Relaxed structures from a DFT study of these cases:
- the reaction Zr(hfac)3* + F* + Hhfac(g) → Zr(hfac)4* + HF(g) at a top Zr atom (originally bonded to 6 F) on amorphous ZrF4
- the reaction Zr(hfac)4* → Zr vacancy + Zr(hfac)4(g) at a top Zr atom (originally bonded to 6 F) on amorphous ZrF4
- the reaction Zr* + 4 F* → Zr vacancy + ZrF4(g) at a top Zr atom (originally bonded to 6 F) on amorphous ZrF4
- the reaction Zr* + 4 F* + 4 Hhfac(g) → Zr vacancy + Zr(hfac)4(g) + 4 HF(g) at a top Zr atom (originally bonded to 6 F) on amorphous ZrF4
- a top Zr atom (originally bonded to 6 F) carrying 3 hfac (the surface has 3 F fewer) on amorphous ZrF4
- a top Zr atom (originally bonded to 6 F) carrying 4 hfac (the surface has 4 F fewer) on amorphous ZrF4

They can include metastable forms and reference structures, such as a clean host or a free molecule. Learned potentials proposed many of the starting structures, and made any amorphous part.

A slab (C20F104H4O8Zr21), relaxed in r2SCAN+rVV10 with the first 29 atoms held:
157
Lattice="11.8 0 0 0 11.8 0 0 0 32.5" pbc="T T F"
F 5.17 3.667 6
F 0.532 4.225 6.299
F 5.885 0.834 6.603
F 3.021 1.759 6.646
F 0.841 9.251 6.901
F 9.832 0.775 7.142
Zr 4.769 2.257 7.186
F 8.232 7.753 7.41
F 10.081 3.403 7.685
F 5.358 6.38 7.696
F 0.776 6.566 7.722
Zr 11.765 4.638 8.037
F 10.121 5.927 7.964
F 6.467 2.883 8.49
F 3.026 7.664 8.563
Zr 1.106 8.451 8.568
F 0.235 2.608 8.72
F 3.941 3.478 8.74
F 10.767 8.273 8.673
F 2.725 10.107 8.707
Zr 10.246 1.605 8.767
F 4.37 0.72 8.857
F 1.751 4.505 8.991
F 11.655 0.06 9.06
Zr 8.93 7.241 9.077
F 4.989 9.115 9.229
Zr 4.928 7.051 9.395
F 8.822 0.213 9.552
F 8.221 5.291 9.582
F 6.931 7.47 9.728
F 8.878 2.804 9.755
F 8.557 9.308 9.797
Zr 4.123 10.889 9.959
F 11.171 4.896 10.095
F 5.787 5.223 10.096
F 0.633 9.719 10.078
F 6.301 10.953 10.053
F 3.443 5.926 10.182
Zr 7.012 3.525 10.309
F 0.78 7.147 10.258
F 2.253 11.698 10.499
Zr 3.078 3.929 10.594
F 10.871 1.418 10.845
F 2.136 2.31 10.866
F 5.008 3.09 10.911
F 9.97 7.071 10.888
F 7.001 1.66 10.975
Zr 8.104 10.851 11.083
Zr 0.303 11.566 11.072
F 10.29 10.626 11.218
F 3.525 9.503 11.332
F 1.427 4.812 11.507
F 5.004 7.51 11.521
F 4.445 0.247 11.641
Zr 11.659 6.13 11.875
F 7.84 3.999 12.07
F 2.457 7.311 12.179
F 8.842 0.425 12.395
F 8.284 9.272 12.357
F 3.698 4.458 12.49
F 0.961 10.261 12.488
F 6.538 11.031 12.503
F 10.092 5.029 12.627
F 0.759 0.904 12.658
F 11.566 8.107 12.725
F 8.431 6.821 13.075
Zr 3.863 8.216 13.123
F 6.125 5.334 13.206
F 4.225 10.204 13.55
F 5.112 2.419 13.585
F 0.524 5.963 13.645
Zr 5.196 0.329 13.693
F 0.659 3.222 13.721
F 5.991 8.388 13.743
F 3.182 0.791 14.007
Zr 8.286 4.903 13.961
F 10.539 10.951 13.95
F 8.943 2.757 14.074
F 7.068 1.077 14.191
F 4.042 6.467 14.154
F 2.165 8.742 14.232
Zr 0.161 9.472 14.317
Zr 4.718 4.375 14.379
Zr 7.95 8.448 14.398
Zr 9.124 0.733 14.522
F 8.173 10.583 14.513
Zr 1.368 1.708 14.61
F 9.989 8.539 14.627
F 3.001 3.26 14.716
F 11.035 1.407 14.869
F 1.063 11.28 14.876
F 6.732 3.902 14.984
F 9.636 5.039 15.246
F 7.514 6.502 15.18
F 5.38 11.381 15.403
F 4.567 8.391 16.075
F 0.298 8.995 16.124
F 1.03 4.749 16.164
F 4.594 4.913 16.179
F 7.609 8.817 16.216
F 8.822 0.696 16.364
F 4.373 1.8 16.504
F 1.382 1.867 16.49
F 11.436 6.288 16.777
C 0.252 5.164 17.162
F 3.388 0.041 17.318
F 11.124 4.221 17.396
C 4.398 8.584 17.425
C 4.152 1.086 17.642
F 8.1 4.293 17.638
F 3.124 8.888 17.618
H 6.881 7.67 17.743
F 5.158 9.619 17.768
F 8.809 6.314 17.999
F 5.331 0.645 18.071
C 6.171 7.001 18.197
C 4.818 7.311 18.181
C 1.066 5.404 18.441
O 2.159 4.794 18.497
C 8.042 5.33 18.485
C 3.516 1.996 18.697
C 6.58 5.761 18.668
O 3.876 6.645 18.675
O 4.125 3.092 18.806
H 1.99 0.591 19.217
O 5.862 4.884 19.212
H 11.317 6.646 19.243
C 2.431 1.55 19.433
C 0.493 6.222 19.416
F 8.565 4.941 19.655
Zr 3.803 4.879 19.967
C 1.906 2.348 20.449
C 1.156 6.481 20.604
O 2.305 3.484 20.806
F 0.3 0.628 20.876
O 2.319 6.106 20.926
F 11.461 2.693 21.045
C 0.689 1.854 21.244
O 4.89 6.347 21.203
F 7.265 7.993 21.217
F 10.998 7.615 21.371
O 4.818 3.672 21.454
C 0.472 7.336 21.678
F 6.667 1.684 21.846
F 1.128 8.495 21.822
C 5.89 6.247 21.958
C 5.832 3.857 22.182
C 6.558 7.589 22.291
C 6.443 5.071 22.46
F 0.962 1.833 22.551
F 5.651 8.523 22.565
C 6.374 2.566 22.807
F 0.487 6.699 22.852
H 7.305 5.11 23.105
F 7.401 7.497 23.324
F 7.477 2.776 23.533
F 5.445 2.022 23.604

A slab (C20F104H4O8Zr21), relaxed in r2SCAN+rVV10 with the first 29 atoms held:
157
Lattice="11.8 0 0 0 11.8 0 0 0 32.5" pbc="T T F"
F 5.17 3.667 6
F 0.532 4.225 6.299
F 5.885 0.834 6.603
F 3.021 1.759 6.646
F 0.841 9.251 6.901
F 9.832 0.775 7.142
Zr 4.769 2.257 7.186
F 8.232 7.753 7.41
F 10.081 3.403 7.685
F 5.358 6.38 7.696
F 0.776 6.566 7.722
Zr 11.765 4.638 8.037
F 10.121 5.927 7.964
F 6.467 2.883 8.49
F 3.026 7.664 8.563
Zr 1.106 8.451 8.568
F 0.235 2.608 8.72
F 3.941 3.478 8.74
F 10.767 8.273 8.673
F 2.725 10.107 8.707
Zr 10.246 1.605 8.767
F 4.37 0.72 8.857
F 1.751 4.505 8.991
F 11.655 0.06 9.06
Zr 8.93 7.241 9.077
F 4.989 9.115 9.229
Zr 4.928 7.051 9.395
F 8.822 0.213 9.552
F 8.221 5.291 9.582
F 6.931 7.47 9.728
F 8.878 2.804 9.754
F 8.558 9.308 9.796
Zr 4.123 10.889 9.959
F 11.171 4.896 10.095
F 5.787 5.223 10.096
F 0.633 9.719 10.078
F 6.301 10.953 10.052
F 3.443 5.925 10.182
Zr 7.012 3.526 10.309
F 0.78 7.147 10.258
F 2.253 11.698 10.499
Zr 3.078 3.929 10.595
F 10.87 1.418 10.845
F 2.136 2.31 10.865
F 5.008 3.091 10.911
F 9.97 7.071 10.888
F 7.001 1.661 10.977
Zr 8.104 10.85 11.083
Zr 0.303 11.567 11.072
F 10.291 10.626 11.218
F 3.528 9.505 11.335
F 1.427 4.813 11.507
F 5.004 7.51 11.521
F 4.445 0.248 11.639
Zr 11.659 6.131 11.875
F 7.843 4 12.068
F 2.459 7.313 12.178
F 8.842 0.423 12.395
F 8.286 9.271 12.356
F 3.698 4.459 12.49
F 0.962 10.263 12.489
F 6.538 11.029 12.503
F 10.095 5.029 12.631
F 0.756 0.906 12.658
F 11.567 8.109 12.724
F 8.435 6.82 13.076
Zr 3.865 8.216 13.124
F 6.127 5.334 13.206
F 5.114 2.419 13.585
F 0.527 5.967 13.644
F 4.231 10.203 13.554
Zr 5.195 0.33 13.692
F 0.66 3.225 13.723
F 5.995 8.386 13.741
F 10.54 10.95 13.949
F 3.18 0.793 14
Zr 8.287 4.901 13.961
F 8.941 2.753 14.071
F 7.067 1.072 14.193
F 4.043 6.466 14.153
F 2.167 8.742 14.233
Zr 0.163 9.473 14.317
Zr 4.718 4.375 14.378
Zr 7.954 8.447 14.397
Zr 9.124 0.731 14.522
F 8.172 10.581 14.511
Zr 1.368 1.709 14.611
F 9.993 8.538 14.628
F 3.003 3.259 14.716
F 11.034 1.407 14.867
F 1.065 11.282 14.875
F 6.732 3.901 14.984
F 7.518 6.501 15.18
F 9.631 5.023 15.252
F 5.361 11.402 15.413
F 1.056 4.782 16.145
F 4.571 8.401 16.062
F 0.298 9.006 16.127
F 4.592 4.912 16.178
F 7.615 8.817 16.215
F 8.825 0.688 16.364
F 4.331 1.797 16.531
F 1.376 1.873 16.49
F 11.439 6.316 16.72
C 0.274 5.215 17.135
F 3.36 0.043 17.368
F 11.162 4.264 17.397
C 4.4 8.592 17.412
F 8.092 4.29 17.639
F 3.125 8.895 17.604
C 4.123 1.093 17.676
H 6.882 7.674 17.736
F 5.158 9.626 17.758
F 8.805 6.31 17.993
F 5.308 0.658 18.097
C 6.169 7.006 18.188
C 4.817 7.317 18.167
C 1.091 5.494 18.402
O 2.132 4.805 18.516
C 8.035 5.329 18.482
C 3.497 2.011 18.729
C 6.575 5.766 18.663
O 3.872 6.65 18.657
O 4.102 3.111 18.818
H 11.455 6.931 19.083
O 5.853 4.893 19.21
H 1.989 0.603 19.293
C 0.579 6.422 19.309
C 2.424 1.569 19.487
F 8.556 4.943 19.654
Zr 3.793 4.902 19.968
C 1.91 2.377 20.501
C 1.223 6.66 20.513
O 2.303 3.521 20.836
O 2.32 6.17 20.9
F 0.359 0.627 21.009
F 11.456 2.677 21.092
F 11.192 8.061 21.139
O 4.883 6.373 21.195
F 7.205 8.062 21.207
C 0.71 1.879 21.322
O 4.816 3.7 21.455
C 0.598 7.628 21.525
F 1.393 8.697 21.678
F 6.676 1.719 21.844
C 5.881 6.278 21.953
C 5.831 3.889 22.18
C 6.535 7.626 22.291
C 6.438 5.106 22.458
F 0.988 1.923 22.628
F 5.617 8.538 22.605
F 0.466 7.033 22.714
C 6.379 2.599 22.806
H 7.299 5.148 23.104
F 7.406 7.533 23.301
F 7.482 2.815 23.531
F 5.454 2.052 23.603

A slab (C20F104H4O8Zr21), relaxed in r2SCAN+rVV10 with the first 29 atoms held:
157
Lattice="11.8 0 0 0 11.8 0 0 0 32.5" pbc="T T F"
F 5.17 3.667 6
F 0.532 4.225 6.299
F 5.885 0.834 6.603
F 3.021 1.759 6.646
F 0.841 9.251 6.901
F 9.832 0.775 7.142
Zr 4.769 2.257 7.186
F 8.232 7.753 7.41
F 10.081 3.403 7.685
F 5.358 6.38 7.696
F 0.776 6.566 7.722
Zr 11.765 4.638 8.037
F 10.121 5.927 7.964
F 6.467 2.883 8.49
F 3.026 7.664 8.563
Zr 1.106 8.451 8.568
F 0.235 2.608 8.72
F 3.941 3.478 8.74
F 10.767 8.273 8.673
F 2.725 10.107 8.707
Zr 10.246 1.605 8.767
F 4.37 0.72 8.857
F 1.751 4.505 8.991
F 11.655 0.06 9.06
Zr 8.93 7.241 9.077
F 4.989 9.115 9.229
Zr 4.928 7.051 9.395
F 8.822 0.213 9.552
F 8.221 5.291 9.582
F 6.93 7.45 9.737
F 8.9 2.827 9.781
F 8.532 9.298 9.77
Zr 4.117 10.894 9.97
F 6.29 10.982 10.035
F 11.207 4.896 10.101
F 5.767 5.187 10.097
F 3.425 5.888 10.127
F 0.633 9.713 10.076
F 0.866 7.112 10.213
Zr 7.026 3.519 10.331
F 2.239 11.69 10.499
Zr 3.12 3.905 10.592
F 2.111 2.315 10.736
F 10.86 1.431 10.856
F 5.008 3.015 10.901
F 10 7.031 10.894
F 7.06 1.667 11.023
F 10.277 10.631 11.103
Zr 8.085 10.839 11.091
Zr 0.288 11.583 11.092
F 3.606 9.51 11.409
F 4.949 7.4 11.477
F 1.464 4.777 11.576
F 4.413 0.238 11.667
Zr 11.735 6.152 11.793
F 7.705 4.129 12.117
F 2.463 7.183 12.219
F 8.287 9.196 12.288
F 1.054 10.295 12.444
F 8.82 0.327 12.495
F 3.853 4.513 12.472
F 10.155 4.952 12.524
F 11.688 8.143 12.473
F 6.503 10.971 12.485
F 0.745 0.973 12.69
F 8.064 6.56 12.954
Zr 3.898 8.137 13.125
F 6.04 8.291 13.464
F 2.039 3.005 13.556
F 10.564 10.815 13.593
Zr 5.114 0.291 13.743
F 4.842 2.337 13.739
F 0.316 6.033 13.661
F 4.359 10.1 13.763
F 3.02 0.552 13.966
Zr 8.672 4.718 14
F 8.911 2.676 14.055
F 2.172 8.732 14.144
F 7.027 0.879 14.205
F 4.244 6.469 14.156
Zr 0.118 9.371 14.166
Zr 7.942 8.218 14.266
F 10.005 8.413 14.295
F 6.855 4.452 14.528
Zr 9.135 0.42 14.648
F 10.982 1.385 14.583
Zr 3.704 4.099 14.552
F 8.135 10.326 14.557
Zr 1.302 1.479 14.753
F 0.945 11.151 14.798
F 2.26 5.119 15.173
F 8.558 6.424 15.22
F 10.286 4.567 15.283
F 5.029 0.055 15.615
F 2.975 2.483 15.682
F 0.455 3.152 15.761
F 6.919 8.315 15.848
F 0.185 8.789 15.955
F 10.084 11.229 16.007
F 4.805 4.362 16.073
O 8.332 1.251 16.358
F 2.572 7.553 16.479
O 1.187 0.857 16.706
F 9.411 8.614 16.869
F 2.593 10.259 16.971
F 7.08 10.777 17.024
O 8.839 3.847 17.171
C 7.552 1.287 17.347
Zr 11.07 4.087 17.26
O 0.752 5.575 17.322
O 10.132 6.144 17.462
F 7.07 5.908 17.618
C 1.141 0.156 17.747
C 7.766 3.659 17.799
C 2.332 7.268 17.757
O 10.684 2.048 17.89
C 1.844 5.83 17.922
C 7.173 11.725 17.946
F 3.458 0.149 17.998
C 7.118 2.44 17.977
C 2.41 11.122 17.976
F 1.378 8.09 18.221
C 9.577 8.351 18.161
O 1.095 3.156 18.373
C 10.2 6.962 18.396
C 7.167 4.903 18.482
F 3.451 7.505 18.451
C 0.145 0.188 18.705
H 6.309 2.372 18.687
C 2.554 4.98 18.732
F 10.352 9.31 18.689
F 6.049 11.768 18.654
C 10.982 1.194 18.766
F 8.381 8.408 18.763
F 8.18 11.382 18.782
C 2.102 3.667 18.897
F 5.958 4.671 19.005
F 2.384 10.447 19.127
F 4.108 2.457 19.207
H 3.453 5.315 19.222
O 10.865 4.398 19.346
F 7.974 5.294 19.491
H 0.24 11.33 19.555
C 10.695 6.729 19.691
C 2.956 2.777 19.82
F 9.2 2.069 20.099
C 10.93 5.435 20.085
C 10.311 1.335 20.151
F 2.33 1.652 20.154
H 10.748 7.536 20.404
F 10.007 0.142 20.678
F 3.268 3.433 20.946
F 11.174 1.933 20.988
C 11.251 5.124 21.548
F 0.587 4.413 21.626
F 10.267 4.404 22.095
F 11.411 6.234 22.276
